Computed values

Au2SnBi (space group Pmmn) was studied in HISS, where its computed band gap equals 0.00 eV.